crystal  symmetry  case  functional  calculated direct band gap [eV]  experimental value
LiBeAs  P4/nmm  +2.25% biaxial strain in the (110) plane, other dimensions held  HSE06@PBE  1.931  -
Al2SeS  P-6m2  +0.75% biaxial strain in the (0001) plane  HSE06@PBE  3.105  -
ZrSi₅N₈  #6  -  WC  2.560  -
zinc-blende GaP  #216  ε_biax = -3% in the (001) plane  HSE06@PBE  2.643  unstrained GaP (F-43m): smallest direct gap = 2.74 eV (gap at the Γ point)
CdSnS₃  #148  -  LDA  0.628  -
In₂AlSb₃  #44  in the unit cell of Ga₂AlSb₃  r2SCAN  1.529  -
ordered Sn₀.₅Ge₀.₅O  #129  ε_biax = -0.75% in the (001) plane  HSE06@PBE  2.701  -
4H-SiC  -  relaxed from P63mc polymorph 1  PBE  3.362  SiC (3C, F-43m): smallest direct gap = 6.0 eV (298 K)